First-principles data

Task: estimate the HSE06 hybrid DFT result for tetragonal La2IrIn8 in #123 (r2SCAN-optimized geometry).
Answer: product of bulk resistivity and electron mean free path for current along a, with constant mean free path 14.4 ×10⁻¹⁶ Ω m², (ρ₀λ)_c, constant mean free path 35.8 ×10⁻¹⁶ Ω m² and resistivity × mean free path (constant MFP, based on direction-averaged conductivity) 18.0 ×10⁻¹⁶ Ω m²

Task: estimate the DFT-LDA result for zinc blende Al0.67Sc0.33N doped with 4.17% La on the cation sites (stress-free, Al30Sc16La2N48 SQS supercell, one configuration) (remark: not checked against measurements).
Answer: cell parameter a 4.542 Å

Q: What does ωB97M-V//ωB97X-D3(BJ) give for gaseous Ti(NH2) (name: amidotitanium) (remark: not checked against measurements)?
A: The vertical ionization potential is 6.18 eV, the adiabatic IP is 6.16 eV, the E(neutral) − E(anion) with both at the neutral equilibrium geometry is 0.68 eV, the electron affinity E(optimized neutral) − E(optimized anion) is 0.73 eV and the vertical detachment energy (VDE) of the anion is 0.73 eV.

Task: estimate the B2GP-PLYP-D3(BJ)//ωB97X-D3(BJ) result for the gas-phase ion-pair dissociation e⁻ + RuFCl → RuCl⁺ + F⁻ + e⁻ (remark: not checked against measurements).
Answer: thermochemical reaction threshold ΔE(0 K) 9.65 eV

Task: estimate the ωB97M-V/SMD//B3LYP-D4 with 12 explicit outer waters result for aqueous [Pt(C3H4N2)(OH)(H2O)2]⁺ (square planar, singlet, ligand bound by 1 ring N, protonated at ring N; ligand, in any protonation state: pyrazole).
Answer: total outer-water charge (IAO) 0.25 e

Task: estimate the optB88-vdW//rev-vdW-DF2 result for cyclo[CH2CHCHCHCHCH] adsorbate on the Si-terminated (112) facet of tetragonal MoSi2 (remark: the same calculation in rev-vdW-DF2 missed its lab check).
Answer: reaction energy of formation from gaseous CH4 and gaseous H2 5.10 eV

Task: estimate the DFT (PBEsol) result for hexagonal Re3N in #187 (remark: not checked against measurements).
Answer: λ 0.454, λtr (∥ a) 0.490, transport electron-phonon coupling constant λtr along c 0.483 and ωln (log-averaged phonon frequency) 24.8 meV

Task: estimate the HISS result for Hf-site Ga in monoclinic HZO in #7 (spin magnetic moments of 1 and 0 μB in charge states 0 and -1, respectively) (remark: the same atoms are lower as another defect; such values missed their lab check).
Answer: lattice relaxation energy in charge state 0, starting from the relaxed structure of charge state -1 1.48 eV, Huang–Rhys factor on the q = 0 potential energy surface, starting from the q = -1 structure 44, accepting-mode phonon energy ħΩ for charge state 0, along the 0/-1 configuration coordinate 29 meV, lattice relaxation energy in charge state -1, starting from the relaxed structure of charge state 0 1.55 eV, Huang–Rhys factor on the q = -1 potential energy surface, starting from the q = 0 structure 43 and accepting-mode phonon energy ħΩ for charge state -1, along the 0/-1 configuration coordinate 32 meV

Task: estimate the r2SCAN meta-GGA result for an O atom (bonded to 2 In and 1 Zn; 2.78 Å from the defect) at an O vacancy holding one H (charge +1; as H on metal; the missing O was bonded to 1 In, 1 Ga and 2 Zn; nearest metals Ga at 1.9 Å, In at 2.2 Å, Zn at 2.3 Å, Zn at 2.5 Å and Zn at 3.6 Å) in InGaZnO4 quenched into the amorphous state at 270 K ps⁻¹ (remark: not checked against measurements; a learned potential made the glass; includes a lasting rearrangement of the glass; without the cell's charged background, about 0.2 eV higher per unit of positive charge; with the core hole its sign may differ).
Answer: O 1s XPS binding energy shift (initial-state approximation) referenced to the mean of all O sites in the defect-free film -0.17 eV and O 1s binding energy shift in the initial-state approximation, relative to the same atom without the defect -0.26 eV

Task: estimate the B3LYP-D4/C-PCM with no outer waters result for aqueous [In(C6H15NO3)(H2O)3]³⁺ (capped octahedral, singlet, ligand bound by 3 alcohol OH and 1 amine N, protonated at coordinated alcohol O ×3; ligand, in any protonation state: triethanolamine).
Answer: bond length from In to the ligand's alcohol OH 2.274 Å, distance from the In center to the coordinated amine nitrogen 2.354 Å, shortest In–O(water) distance 2.253 Å and longest In–O(H2O) bond 2.259 Å

Task: estimate the rev-vdW-DF2 on r2SCAN+rVV10 geometries result for one H2O molecule in carbon-bridged OSG (SiCOH) with bridging CH2:O = 1:3 (model Si32C16O48H32) (lowest-energy interstitial site of one cell, centre 2.26 Å from the nearest pristine host atom, shortest contact with the host H···O 1.95 Å) (remark: not checked against measurements; the glass is a bond-switching model).
Answer: incorporation energy relative to the isolated gas species (negative if bound) -0.52 eV

Q: What does HSE06 hybrid DFT give for interstitial H near the interface of amorphous SiO2 on amorphous InGaZnO4 (1.9 Å into the amorphous InGaZnO4 from interface 2, bonded to 1 O at charge +1, bonded to 1 O at charge -1) (remark: one site in one model; the H stays a proton, with its electrons on the stack's own atoms; this method missed its lab check)?
A: The isotropic 69Ga hyperfine splitting constant of the atom bearing the most spin density, in the 0 charge state is 1535.9 MHz.

Task: estimate the r2SCAN+rVV10 result for polar orthorhombic (Pca21) HfO2 with Al on 6.25% of the cation sites and compensating vacancies on 1.56% of the O sites ((001) film at -2% biaxial strain, one quasi-random Hf30Al2O63 cell, uniform polarization reversal with the polar and spacer layers swapping roles) (remark: not checked against measurements).
Answer: switching barrier Eb 67.6 meV per formula unit, ΔE between final and initial polarization states, E_final − E_initial, with dopants kept on their original sites 31.7 meV per formula unit and spontaneous polarization Ps (half the switched charge along c) 51.3 μC/cm2

Task: estimate the DFT-LDA result for polar orthorhombic (Pca21) Hf0.5Zr0.5O2 with La on 6.25% of the cation sites, Ce on 3.12% of the cation sites and compensating vacancies on 1.56% of the O sites (stress-free, one quasi-random Zr15Hf14La2CeO63 cell) (remark: not checked against measurements).
Answer: bulk modulus K (VRH) 218 GPa and Hill shear modulus, GH 99 GPa

Q: What does scalar-relativistic ωB97M-V give for the magnesium–cesium neutral-atom pair in isolation (lowest-energy state found, with respect to the isolated atoms) (remark: not checked against measurements)?
A: The interaction energy at a separation of 1.1 Å is 89.05 eV, the interaction energy at a separation of 1.2 Å is 64.81 eV, the interaction energy at a separation of 1.3 Å is 47.74 eV, the interaction energy at a separation of 1.4 Å is 35.29 eV, the interaction energy at a separation of 1.5 Å is 26.11 eV and the interaction energy at a separation of 1.6 Å is 19.38 eV.

Q: What does r2SCAN-D4//ωB97X-D3(BJ) give for the gas-phase oxidative addition RhCp(CO) + HCl → RhHCpCl(CO) (remark: the same calculation in ωB97M-V missed its lab check on transition metals' reaction enthalpies)?
A: The 298 K reaction enthalpy is -174.6 kJ/mol.

Task: estimate the optB86b-vdW result for an antiparallel bilayer of PtSe2 sliding from AbC AcB to AbC BaC stacking (sites lettered from the bottom, anions in capitals) (remark: not checked against measurements).
Answer: lattice constant (fixed at the monolayer value) 3.710 Å, shift in the vacuum electrostatic potential step, Δ(V_above − V_below) -168.6 mV, switchable 2D polarization (half the absolute change in out-of-plane dipole moment per unit area) 0.746 pC/m, 2D elastic stiffness constant C11 of the monolayer 72.1 N/m and 2D elastic stiffness constant C12 of the monolayer 20.2 N/m

Task: estimate the HSE06 hybrid DFT result for rock-salt lutetium bismuthide (r2SCAN-optimized geometry) (remark: without dispersion, so weakly bound layers or chains may lie too far apart).
Answer: average Fermi velocity 7.68 ×10⁵ m/s

Task: estimate the r2SCAN ΔSCF on HSE06 geometries result for an O atom (bonded to 1 Si at 1.61 Å and 1 Hf at 1.96 Å with an angle of 133°; 1.3 Å into the amorphous SiO2 from the SiO2/HfO2 interface nearest the channel's lower face) in a stack of HfO2/SiO2/Si(001) stack with La doping in the dielectric (remark: atoms' shifts narrowly missed their lab check; one small model of the interface).
Answer: shift in oxygen 1s binding energy from the average for atoms inside the amorphous SiO2 layer atop the channel -1.12 eV

Task: estimate the r2SCAN + T-matrix and Boltzmann transport result for a Ni substitutional in cubic diamond (carbon) (net charge +1, 1 unpaired e⁻, 1E20 defects/cc, free-carrier scattering omitted) (remark: this method missed its lab check on dopants that give free carriers; leaves out scattering by the defect's spin or reorientation; rough, as its spin state depends on the k-points; rough, as a distortion around the defect is nearly unstable).
Answer: mean rate of pure mass-difference scattering of phonons by defects at 4 THz 0.82 ns⁻¹, mean rate of pure mass-difference scattering of phonons by defects at 6 THz 6.3 ns⁻¹, mean rate of pure mass-difference scattering of phonons by defects at 8 THz 41 ns⁻¹, mean rate of pure mass-difference scattering of phonons by defects at 12 THz 350 ns⁻¹, mean rate of pure mass-difference scattering of phonons by defects at 16 THz 87 ns⁻¹ and mean rate of pure mass-difference scattering of phonons by defects at 24 THz 74 ns⁻¹

Q: What does scalar-relativistic CCSD(T) give for an isolated pair of neutral As and Lu atoms (lowest electronic state found, relative to the separate atoms) (remark: not checked against measurements)?
A: The interaction energy at a separation of 0.6 Å is 1481.6 eV, the interaction energy at a separation of 0.7 Å is 811.6 eV, the interaction energy at a separation of 0.8 Å is 472.2 eV, the interaction energy at a separation of 0.9 Å is 289.2 eV, the interaction energy at a separation of 1 Å is 182.1 eV and the interaction energy at a separation of 1.1 Å is 115.8 eV.

Task: estimate the r2SCAN+rVV10 result for the reaction Ru(EtCp)2 → Ru(EtCp)* + EtCp* (Ru(EtCp)2 = bis(ethylcyclopentadienyl)ruthenium) at a full inhibitor layer of butanal (bound by butanal → C4H7O* + ½ H2; 5.9 per nm²) on bare Mo(110) surface (1.54 nm² periodic slab model) (remark: not checked against measurements; a structure isn't fully relaxed; from a constrained structure, not a true saddle).
Answer: ΔETS (vs. separated reactants) 8.16 eV, barrier height measured from the adsorbed state 8.78 eV and shift of the transition-state energy by the inhibitor, inhibited less uninhibited surface, each at its best site 10.65 eV

Q: What does CCSD(T) with measured sublimation enthalpies and rev-vdW-DF2's formation energy of the solid give for the reaction 3 Rh(C2H4)2Cp(g) + 2 Si2H6(g) → Rh3Si4(s) + 3 CpH(g) + 6 C2H4(g) + 9/2 H2(g)?
A: The reaction enthalpy at 298 K is -5.74 eV.

Task: estimate the ωB97X-D3(BJ) result for gaseous PMe2Ph⁺ (doublet, cation of: dimethyl(phenyl)phosphine).
Answer: zero-point energy 4.581 eV